reaction Rh(acac)(cod)* + O* → Rh(cyclo[CCH2CH2CHCHCH2CH2CH])(acac)* + OH* on Rh(211) precovered with 7.9 O per nm², 1.78 nm² cell, acac: acetylacetonate, cod: 1,5-cyclooctadiene; optB88-vdW//rev-vdW-DF2 (remark: the same calculation in rev-vdW-DF2 missed its lab check on clean surfaces' barriers; the surface itself rearranges; the layer rearranges into a higher form than its reference, and a lower one may exist; the barrier may be too high, as the path starts above the reactants' lowest state); activation barrier from the separately adsorbed reactants 2.34 eV
Al(CH3)3I* + MoO2I* → Al(CH3)2I* + MoO2(CH3)I* on Mo(111); rev-vdW-DF2 (remark: this method missed its lab check; a pose with a barely broken bond is lower; the path may rise further; only an estimate, as no saddle converged); activation barrier from the separately adsorbed reactants 1.10 eV